Computed values

At the DFT-r2SCAN level, the (110) surface of HfNi2Ga in Fm-3m (8.5 Å film) shows a computed band gap of 0.00 eV.
At the DFT-HSE06 level, an In2GaP2As(010) slab in Cm (8.2 Å slab) shows a mean nearest-neighbor separation of 2.431 Å, a vertical distance between the film's topmost and bottommost nuclei of 6.849 Å and a shortest interatomic distance d_min of 2.325 Å.